amorphous InGaZnO4, 16 O atoms (those within 4 Å of the defect) at an O vacancy holding two H (charge 0; as two H on metals; the missing O was bonded to 2 Ga and 1 Zn; nearest metals Ga at 1.9 Å, Zn at 2.1 Å, Ga at 2.5 Å, Ga at 3.1 Å and Zn at 3.4 Å)
functional: DFT (r2SCAN)
remark: not checked against measurements; a learned potential made the glass
mean initial-state O 1s binding-energy shift (relative to the same atoms without the defect): 0.03 eV